Simulation summary

HfZrO<sub>4</sub> (hafnium zirconate) (Pc, monoclinic), W<sub>Hf</sub>–H<sub>i</sub>, C1-symmetric defect in the 0 charge state, polar orthorhombic host with alternating hafnium and zirconium (001) planes by r²SCAN => bond length H-W (at the defect) 1.661 Å, net spin moment 1 μB